Within HSE06, C16H28N6O18P4Zn2 (P-1) is found to have a calculated band gap Eg of 5.42 eV.

Sc6AuAs2Se3 (C2/m) was studied in r2SCAN, where its calculated band gap Eg equals 0.00 eV.

C6H2O2Br4 (P21/c) was studied in HSE06, where its calculated band gap Eg equals 3.65 eV.

Within HSE06, C4H14Cl4N2Pd (P21/c) is found to have a calculated band gap Eg of 2.89 eV.

InSbS4 (Imma) was studied in r2SCAN, where its calculated band gap Eg equals 0.29 eV.

FePd8Au2 (C2/m) was studied in HSE06, where its calculated band gap Eg equals 0.00 eV.

Within HSE06, AlOF (P21/c) is found to have a calculated band gap Eg of 7.15 eV.

Co3IrAl4 (P4/mmm) was studied in r2SCAN, where its calculated band gap Eg equals 0.00 eV.

Sr4Sb6O19 (I23) was studied in HSE06, where its calculated band gap Eg equals 3.43 eV.

W2MoSe2S4 (P3m1) was studied in HSE06, where its calculated band gap Eg equals 1.45 eV.

Within HSE06, Cs3NaCd2F9 (P-3m1) is found to have a calculated band gap Eg of 0.00 eV.

Fe2TeSe (P4mm) was studied in HSE06, where its calculated band gap Eg equals 0.98 eV.

Within r2SCAN, Mg4TaPd5 (P4/mmm) is found to have a calculated band gap Eg of 0.00 eV.

Fr3CoF6 (P-1) was studied in HSE06, where its calculated band gap Eg equals 4.18 eV.

Li3U3VSe8 (R-3m) was studied in HSE06, where its calculated band gap Eg equals 0.65 eV.

SrScAsH2 (Cmcm) was studied in r2SCAN, where its calculated band gap Eg equals 0.00 eV.

CuCrTaS4 (Imma) was studied in HSE06, where its calculated band gap Eg equals 0.00 eV.

Co3CuAl4 (P4/mmm) was studied in r2SCAN, where its calculated band gap Eg equals 0.00 eV.

Within r2SCAN, La3Rh2PtIn3 (P-62m) is found to have a calculated band gap Eg of 0.00 eV.

Within HSE06, struvite-type KMgAsO4·6H2O is found to have a calculated band gap Eg of 5.97 eV.

Within HSE06, Ag2FeF6 (P42/mnm) is found to have a calculated band gap Eg of 0.00 eV.

Ho3NbO7 (P-1) was studied in HSE06 (remark: 4f levels left out), where its calculated band gap Eg equals 4.43 eV.

BaCuF4 (Cmc21) was studied in HSE06, where its calculated band gap Eg equals 4.44 eV.

Within HSE06, CaCd2ZnO4 (P2/m) is found to have a calculated band gap Eg of 2.07 eV.

Within HSE06, Li4Sc3NpTe8 (R-3m) is found to have a calculated band gap Eg of 0.94 eV.

Within r2SCAN+rVV10, (O2)PtF6 (R-3) is found to have a calculated band gap Eg of 0.00 eV.

AgMn2PaO6 (R3) was studied in HSE06, where its calculated band gap Eg equals 1.59 eV.

Within HSE06, BiScO4 (P2/c) is found to have a calculated band gap Eg of 2.58 eV.

Within HSE06, BaSnAs2 (I-42d) is found to have a calculated band gap Eg of 0.89 eV.

Mg2Ni3Al9 (C2/c) was studied in r2SCAN, where its calculated band gap Eg equals 0.00 eV.

C12H12NaO12Yb (C2221) was studied in r2SCAN+rVV10, where its calculated band gap Eg equals 0.60 eV.

Within HSE06, Ag2(NH3)(N5)2 (P21/c) is found to have a calculated band gap Eg of 4.90 eV.